Simulation summary

- MgSrO4 [#5]: MVS me* 1.53 m₀
- Co2ZrHfAs2 [#115]: r2SCAN+rVV10 (remark: doubtful) me* 1.46 m₀
- CdZnMgSe2Te [#8]: DFT-r2SCAN me* 0.13 m₀
- Al4P3N [#160]: DFT-PBEsol me* 0.18 m₀
- Cs2PdTe2 [Immm]: MS1 me* 0.65 m₀
- MgAs2 [#98]: DFT-PBEsol me* 0.12 m₀
- AlAuS2 [#156]: DFT-PBEsol me* 0.31 m₀
- LaTeF [#194]: PBEsol+SOC me* 0.25 m₀
- Sn2CdSrO6 [#146]: vdW-DF2 me* 0.22 m₀
- Bi2Mg2Ba [#139]: DFT-r2SCAN me* 0.28 m₀
- ZnNa2SiS4 [#82]: DFT (LDA) me* 0.27 m₀
- CdZn2SeTeS [Cm]: DFT-PBEsol me* 0.09 m₀
- Lu4N2O3 [#12]: DFT-r2SCAN me* 0.78 m₀
- CdBe4SSe4 [#44]: r2SCAN+D3(BJ) (remark: doubtful) me* 0.38 m₀
- Pb3MgGeTe5 [R3m]: DFT-r2SCAN me* 0.16 m₀
- Zn2PBr [#122]: r2SCAN+D3(BJ)-ATM me* 0.19 m₀
- Sr2RbO6At [#148]: DFT-HSE06 me* 0.66 m₀
- AlInSe3 [#9]: rev-vdW-DF2 me* 0.17 m₀
- Ca2P2O7 [#12]: DFT-r2SCAN me* 0.53 m₀
- AlGa4AsP4 [#160]: DFT-r2SCAN me* 0.38 m₀
- Sn2Ge2SSe3 [#160]: SCAN+rVV10 (remark: doubtful: the gap is so narrow that the bands may be inverted) me* 0.31 m₀
- HfBa4Ge3O12 [#123]: WC me* 0.30 m₀
- CdLi2GeS2Te2 [#42]: DFT-PBEsol me* 0.27 m₀
- BaIrAsO6 [P312]: HISS me* 2.51 m₀
- GaAg2LuS4 [#82]: HSE12s me* 0.28 m₀
- HgHCl [#1]: rVV10 me* 0.55 m₀
- Li2TeI6 [#162]: rVV10 (remark: doubtful) me* 0.49 m₀
- SrBaNaO6I [#146]: DFT-PBEsol me* 0.63 m₀
- Ca2OTe [#122]: DFT-PBEsol me* 0.26 m₀
- NbCd2YO6 [#146]: DFT-PBEsol me* 0.44 m₀
- BiTeF [P3m1]: vdW-DF-cx (remark: doubtful) me* 0.21 m₀
- MgZnSe2 [Pmn21]: MS1 (remark: doubtful: it relaxed to a cell whose proportions differ from the given one's by over 8%) me* 0.18 m₀